| Crystal | Symmetry | Case | Theory | Remark | Result |
|---|---|---|---|---|---|
| InFe2GaO6 | P-3m1 | (10-10) in-plane biaxial strain of -0.75% | PBE | - | lattice constant c 12.11 angstrom; density 5.920 g/cm3; average nearest-neighbor distance ⟨dNN⟩ 1.963 angstrom; minimum first-shell coordination distance d_min of Ga 2.083 angstrom; longest Ga–neighbour distance in the first coordination sphere 2.108 angstrom; relative change in the (10-10) interplanar spacing -2.201 % |
| K3BiNb2O9 | P4mm | - | PET-OMAD-S (machine-learned potential) | - | atomic volume 13 A^3/atom |
| ordered Mg0.6Cd0.4O | I4/mmm | (100) in-plane biaxial strain of +2.4% | PBEsol | - | total energy per atom referenced to zero strain 10.54 meV atom⁻¹; average in-plane normal stress (+ tensile, − compressive) 6.354 GPa |
| In4Te2SeS | P3m1 | - | PBE+D3 | - | enthalpy of formation -0.4 eV atom⁻¹ |
| SbNbBi2I2 | P-6m2 | - | MS2 | - | density of states within about 0.2 eV of the Fermi energy 0.688 states/eV per atom |
| Ba2FeI6 | Fm-3m | - | PET-MAD-S 1.6 (machine-learned potential) | - | atomic volume 36 A^3/atom |
| IrMoO5 | Amm2 | (001) in-plane biaxial strain of +3% | PBE | - | unit-cell parameter a 3.898 angstrom; cell length b 4.062 angstrom; lattice constant c 12.34 angstrom; density 6.260 g/cm3; average nearest-neighbor distance ⟨dNN⟩ 1.929 angstrom; minimum first-shell coordination distance d_min of O 1.780 angstrom |
| Nb3I8 | - | nanosheet | PBE | doubtful: the average over energy may be far from the value at the Fermi level itself, and can even change the other way | density of states within about 0.2 eV of the Fermi energy 0.489 states/eV per atom |